Calculations on a Zn atom (with a share of the trapped electrons; neighbours O at 2.05, 2.08, 2.18 and 2.42 Å; nearest metal Zn at 2.65 Å; 1.62 Å from the defect) at an O vacancy with one H 2.4 Å away (charge -1; as H on metal; the missing O was bonded to 4 Zn; the metals nearest to the vacant site are Zn at 1.6 Å, Zn at 1.6 Å, Zn at 1.8 Å, Zn at 2.3 Å and Zn at 3.2 Å) in a-GaZnO (Ga:Zn = 1:5) with r2SCAN (remark: such values missed their lab check; a learned potential made the glass; the structure isn't a minimum in HSE06; it may ionize in a larger cell; metals trap two of the electrons, and in HSE06 such forms are almost never as stable as charge +1) yield a ⁶⁷Zn quadrupolar coupling constant C_Q of 19.1 MHz and an EFG asymmetry parameter η of 0.03.

Calculations on a Zn atom (bonded to 4 O at 1.90 to 2.08 Å) in a-GaZnO (Ga:Zn = 1:2) (defect-free, melt-quenched sample 7) with HSE06 on r²SCAN geometries (remark: such values missed their lab check; a learned potential made the glass; the sign means little, as η is near 1) yield a ⁶⁷Zn quadrupolar coupling constant C_Q of -16.0 MHz.